According to DFT-PBEsol, neutral arsenic on the scandium site in tetragonal ScYAs₂O₈ [I4̄m2] (48-atom cell, from the pure elements) has a ΔEf of 7.68 eV.

According to BEEF-vdW, neutral interstitial palladium in hexagonal Ca-Pd-Al compound CaPd₄Al₆ [P6̄m2] (33-atom cell, from the pure elements) (remark: doubtful: it includes the strain energy of another functional's geometry) has a ΔEf of 0.77 eV.

According to DFT-r2SCAN, a neutral missing zinc atom (next to 1 Al and 1 Zn) in triclinic Sr-Zn-Al compound Sr₃Zn₃Al [P1̄] (28-atom cell, from the pure elements) has a ΔEf of 0.80 eV.

According to vdW-DF-C09, a neutral missing antimony atom (site 3 of 3) in tetragonal lanthanum manganese rhodium antimonide La₂MnRh₃Sb₄ [P4̄m2] (30-atom cell, from the pure elements) (remark: doubtful: it includes the strain energy of another functional's geometry) has a ΔEf of 2.25 eV.

At the r2SCAN+D3(BJ)+SOC level, a neutral Sb vacancy (next to 1 Ga and 3 In) in In3GaP2Sb2 [Pm] (32-atom cell, from the pure elements) (remark: doubtful: it includes the strain energy of another functional's geometry) shows a ΔEf of 1.35 eV.

According to PET-OMAD-S (machine-learned potential), a neutral P interstitial in HfZr3P4 [P3m1] (32-atom cell, from the pure elements) has a ΔEf of 2.26 eV.

At the vdW-DF-cx level, neutral aluminum on the antimony site (site 3 of 3) in trigonal Al₅InAs₃Sb₃ [P3m1] (36-atom cell, from the pure elements) (remark: doubtful: it includes the strain energy of another functional's geometry) shows a ΔEf of 2.32 eV.

At the DFT-PBEsol level, a neutral At vacancy (site 3 of 4) in CdAt3 [C2] (32-atom cell, Cd-rich) shows a ΔEf of 1.48 eV.

At the rVV10 level, a neutral missing sulfur atom (site 1 of 5) in trigonal ordered HfS₁.₂₅Se₀.₇₅ [P3m1] (36-atom cell, from the pure elements) shows a ΔEf of 4.20 eV.

According to DFT-r2SCAN, a neutral missing fluorine atom in rhombohedral MoNa₃O₃F₃ [R3] (30-atom cell, from the pure elements) has a ΔEf of 5.49 eV.

At the r2SCAN+D3(BJ) level, a neutral missing tellurium atom (site 1 of 3) in trigonal ordered In₀.₅Ga₀.₅Se₀.₂₅Te₀.₇₅ [P3m1] (32-atom cell, from the pure elements) shows a ΔEf of 2.03 eV.

According to PET-MAD-S 1.6 (machine-learned potential), a neutral missing selenium atom (6-fold site) in monoclinic Ge₇SSe₂Te₄ [Cm] (42-atom cell, from the pure elements) has a ΔEf of 2.25 eV.

According to r2SCAN+rVV10, a neutral As-on-Ga antisite (site 2 of 7) in Ga7As5Sb2 [Cm] (42-atom cell, from the pure elements) (remark: doubtful: it includes the strain energy of another functional's geometry) has a ΔEf of 2.22 eV.

At the r2SCAN+SOC level, neutral lanthanum on the aluminum site in hexagonal La-Cu-Al compound La₂Cu₃Al [P6₃/mmc] (36-atom cell, from the pure elements) (remark: doubtful: it includes the strain energy of another functional's geometry) shows a ΔEf of 2.76 eV.

According to DFT (LDA), a neutral Te-on-P antisite in UPTe [I4/mmm] (30-atom cell, from the pure elements) (remark: doubtful: it includes the strain energy of another functional's geometry) has a ΔEf of 1.20 eV.

At the DFT-PBEsol level, neutral lithium in an interstitial position in orthorhombic ordered Sn₀.₅Si₁.₅GeC [Fmm2] (32-atom cell, from the pure elements) shows a ΔEf of -0.24 eV.